Computed values

* AlSc (space group Pm-3m, cubic), B interstitial defect (B<sub>i</sub>), in equilibrium with B<sub>2</sub>H<sub>6</sub> and H<sub>2</sub> at 1 bar each, compound phases excluded: PBEsol on rescaled r²SCAN geometries (remark: not checked against measurements; beyond the dilute limit, so only a formal value) log10 of the boron solubility (atoms per host atom) at 800 °C 0.8